DFT results

compound	symmetry	system	method	remark	result
a single Ru adatom on Ru(0001)	-	unreacted with the surface	DFT-PBEsol	the same calculation in r2SCAN+rVV10 missed its lab check	single-atom adsorption strength relative to the gas-phase atom (higher = more strongly bound) 6.24 eV
clean Ir(111) surface	-	surface Ir atom (bonded to 9 Ir, and to Cl of the adsorbate; level with the adsorbate-free surface's top heavy atom; one of 3 alike) beside reacted ClF3 (split into Cl (on Ir) and 3 × F (on Ir)), adsorption density 0.98 nm⁻²	PBEsol ΔSCF on r²SCAN+rVV10 geometries	its lab check passed, but had no case like this; other products may be lower	EB(Ir 4f7/2) (EF = 0, calibrated to one experimental line) 60.45 eV; ΔEB(Ir 4f7/2) relative to the substrate line -0.36 eV
aqueous [As(C3H3O4)(OH)2]	-	trigonal pyramidal, singlet, ligand bound by 1 carboxyl O, protonated at carboxyl O; ligand, in any protonation state: malonate	B3LYP-D4/C-PCM with no outer waters	-	highest ν_harm 3748 cm-1
β-Si3N4 (0001) facet functionalized with NH2 at 6.0/nm² and NH at 6.0/nm²	-	adsorbed product of the step N-H* + GaMe3 → N-GaMe2* + CH4, adsorption density 0.67 nm⁻²	r²SCAN on r²SCAN+rVV10 geometries	the product may have lower forms	adsorbate-induced vacuum level shift relative to the adsorbate-free surface 0.11 eV
lutetium-doped wurtzite AlN (4.17% of cation sites)	-	fully relaxed, single Al46Lu2N48 SQS, single domain	r²SCAN+rVV10	not checked against measurements	C11 387 GPa; C12 140 GPa; C13 113 GPa; C33 357 GPa; C44 116 GPa
[Co(NO2)(H2O)4]+ in aqueous media	-	distorted octahedral, quartet, ligand bound by 2 O; ligand, in any protonation state: nitrite	ωB97M-V/SMD//B3LYP-D4 with no outer waters	-	Co partial atomic charge (IAO) 1.38 e; IAO charge on the NO2 ligand -0.75 e; mean net charge per inner-sphere water molecule in the intrinsic atomic orbital basis 0.09 e; intrinsic atomic orbital (IAO) charge of the most positive hydrogen 0.439 e; Co atomic spin density 2.80
gaseous SiCl2(SMe2)	-	name: dichloro(dimethyl sulfide)silicon	ωB97M-V//ωB97X-D3(BJ)	-	silicon 3s content of the orbital vacated by vertical electron removal 31 %; silicon 3p content of the orbital vacated by vertical electron removal 29 %; chlorine 3p content of the orbital vacated by vertical electron removal 25 %; sulfur 3p content of the orbital vacated by vertical electron removal 10 %; root-mean-square radius of the orbital emptied on vertical ionisation 2.0 Å
missing oxygen atom in amorphous In-Ga-Zn oxide with In, Ga and Zn in the atomic ratio 3:1:1	-	simulation cell of 168 atoms, sample ID 6	DD-PBE0 + transition-state theory with r²SCAN prefactors	a learned potential made the glass; not checked against measurements	log10 of the defect diffusivity in cm²/s, charge +2, 100 °C -23.7; log10 of the defect diffusivity in cm²/s, charge +2, 200 °C -18.5; log10 of the defect diffusivity in cm²/s, charge +2, 300 °C -15.1; log10 of the defect diffusivity in cm²/s, charge +2, 400 °C -12.8
CHCHCHC(ads) → CCHCHC(ads) + H(ads) on the W(110) surface	-	-	optB88-vdW//rev-vdW-DF2	not checked against measurements	ΔE of reaction with adsorbates at infinite separation -0.36 eV
amorphous In-Ga-Zn-O (In:Ga:Zn = 10:1:1)	-	O atom (bonded to 4 In; 3.72 Å from the defect) at interstitial H (charge -1; as H on metal; nearest metals In at 1.9 Å, In at 2.0 Å, Ga at 2.8 Å, Ga at 3.0 Å and In at 3.1 Å)	LAK on r²SCAN geometries	such values missed their lab check; a learned potential made the glass; usually not the lowest form at this charge	¹⁷O C_Q -2.82 MHz
Si(100) 2×1 with both atoms of every dimer bearing one H, and Br in place of 0.8 H per nm²	-	surface area of 1.18 nm² per cell	r²SCAN+rVV10	-	⟨q_Bader⟩, added Br, CN_Si = 1 -0.70 e; r(Br-Si), average bond length for added Br atoms bonded to 1 Si 2.253 Å
3C-SiC	#216	point defect Ca_Si, defect charge +1, spin magnetic moment 3 μB	PBEsol (partly with r²SCAN force constants) + T-matrix	not checked against measurements; the defect's scattering is probably a little low; a weak resonance can come from the cell's size; leaves out scattering by the defect's spin or reorientation; from a small supercell, whose images affect the defect strongly	ν_res for phonon scattering 3.6 THz
gas-phase dissociation In(hfac) → In + hfac	-	hfac: hexafluoroacetylacetonato	ωB97M-V//ωB97X-D3(BJ)	not checked against measurements	bond dissociation energy at 0 K 4.23 eV
H2O2 adsorbed on α-cristobalite SiO2(101) with 4.9 single silanols per nm²	-	coverage 0.61 per nm², intact	ωB97M-V//r²SCAN+rVV10	the same calculation in r2SCAN+rVV10 missed its lab check	adsorption energy (negative if bound) -0.67 eV
bare tetragonal SrTiO3(001), TiO2-ended	-	etch step CH3F(g) → CH3 (on 1 O) + F (on 1 Ti) (CH3F breaking its C-F bond), 1.21 nm² cell	r²SCAN+rVV10	-	F-C separation at the saddle point (bond broken in the reaction) 2.06 Å; lower bound on ν‡, the imaginary frequency at the saddle point 525 cm-1
amorphous In-Ga-Zn oxide (In:Ga:Zn = 4:2:3)	-	O atom (bonded to 3 In and 1 Zn at 2.12 to 2.23 Å), defect-free, quenched sample 1	LAK on r²SCAN geometries	such values missed their lab check; a learned potential made the glass; the sign means little, as η is near 1	¹⁷O C_Q -2.04 MHz